Computed values

Within rev-vdW-DF2, the Ti₅Si₃(0001) surface reaction H₂O(ad) + O(ad) → 2 OH(ad) (Si/Ti termination) (remark: not checked against measurements; the program warned about an electronic state; an adsorbed atom has sunk below the surface) is found to have a reaction energy E_rxn, non-interacting separate adsorbates of -0.35 eV.

Within DD-PBE0 on HSE06 geometries, the complex formed by a vanadium atom occupying a Si lattice site and a C self-interstitial in 4H-carborundum (4H polytype, charge 0, spin 1/2, on the quasi-cubic site of Si, about Cs symmetry, nucleus: C with 3 Si at 1.85 to 1.86 Å and 1 V at 1.97 Å, 1.97 Å from the atom with the most spin, mean of 2 alike) is found to have an A_iso(¹³C) of -10.4 MHz, an anisotropic ¹³C HFC A_aniso (A∥ = A_iso + 2A_aniso) of 1.99 MHz and an atomic spin population (Voronoi partitioning) of 0.003 electrons.

Within HISS, Pt on Si's site with added H near the interface of HfO2/SiO2 on Si0.75Ge0.25(001) strained to Si (3.1 Å into the Si0.75Ge0.25 from interface 1, the upper (001) face of Si0.75Ge0.25 against SiO2) (remark: one site in one model; shallow levels aren't counted) is found to have a thermodynamically stable charge state for EF at the Si₀.₇₅Ge₀.₂₅ valence band maximum of 1 e and a stable charge state for the Fermi level at the Si₀.₇₅Ge₀.₂₅ conduction band minimum of -1 e.

An In atom (bonded to 5 O; 3.49 Å from the defect) at an O vacancy with one H 4.2 Å away (charge +1; as H on metal; the missing O was bonded to 3 In and 1 Zn; the metals nearest to the vacant site are In at 2.0 Å, In at 2.3 Å, In at 2.5 Å, Zn at 2.6 Å and Zn at 2.6 Å) in amorphous indium-zinc oxide (1:1 In:Zn) was studied in LAK on r2SCAN geometries (remark: such values missed their lab check, which had only other elements; a learned potential made the glass), where its ¹¹⁵In NMR quadrupolar coupling parameter C_Q equals -161 MHz.

Within DFT-LDA, polar orthorhombic ZrO₂ (space group Pca2_1) with 6.25% of the cations replaced by Ba and 12.5% by Ta (0 GPa, Zr₂₆Ta₄Ba₂O₆₄ quasirandom supercell, single configuration) (remark: not checked against measurements) is found to have a one third of the trace of the optical dielectric tensor of 5.60.

Within optB88-vdW//rev-vdW-DF2, AlH3(N(CH3)3) adsorbed on Al/Cu-terminated η2-CuAl(001) (axes b < c < a) (remark: the same calculation in rev-vdW-DF2 missed its lab check on binding energies) is found to have a ΔG of adsorption at 200 °C and a pressure of 10 Pa, harmonic adsorbate model of -0.76 eV, a ΔG of adsorption at 300 °C and a pressure of 10 Pa, harmonic adsorbate model of -0.48 eV and a ΔG of adsorption at 400 °C and a pressure of 10 Pa, harmonic adsorbate model of -0.20 eV.

An O atom (bonded to 3 Ga; 2.91 Å from the defect) at an O vacancy (charge +2; the missing O was bonded to 3 Ga; nearest metals Ga at 2.1 Å, Ga at 2.1 Å, Ga at 2.2 Å, Ga at 3.1 Å and Ga at 3.1 Å) in a-Ga₂O₃ was studied in r2SCAN meta-GGA (remark: such values missed their lab check; a learned potential made the glass), where its ¹⁷O QCC (C_Q) equals 5.42 MHz and its η (EFG) equals 0.29.

Within PBEsol on rescaled r2SCAN geometries, interstitial S in TiAl3 [I4/mmm] (under 1 bar each of H2S and H2, if no compound forms) (remark: not checked against measurements) is found to have a log₁₀ ceq (dissolved S atoms per host atom, T = 100 °C) of -27.1, a log₁₀ ceq (dissolved S atoms per host atom, T = 400 °C) of -16.4 and a log₁₀ ceq (dissolved S atoms per host atom, T = 800 °C) of -11.3.